{"formula": "ZnCuP₂O₇", "sg": "P1̄, #2", "xc": "r2SCAN shifted to the HSE06 gap", "refractive index at 589 nm at 32° to the c axis": 1.65, "RI at 589 nm (vibration direction 50° from b)": 1.77, "RI at 589 nm (vibration direction 40° from b)": 1.79}
{"formula": "FeMg₂TeO₆", "sg": "P1, #1", "xc": "r2SCAN+U shifted to the HSE06 gap", "real part of the refractive index at 589 nm with the electric field 44° off the a axis": 1.94, "RI at 589 nm (vibration direction 46° from b)": 1.97, "refractive index at 589 nm at 48° to the c axis": 2.01}